Calculated properties

Li₂BiSe₂Br (P3̄m1, trigonal) was studied in r2SCAN, where its share of the other modes' expansion at 300 K that stiffening modes cancel, by r2SCAN equals 0.0 %.
K4OBr2 (C2/m) was studied in r2SCAN, where its share of the other modes' expansion at 300 K that stiffening modes cancel, by r2SCAN equals 0.0 % and its adiabatic warming under pressure at 300 K by r2SCAN equals 31.8 K/GPa.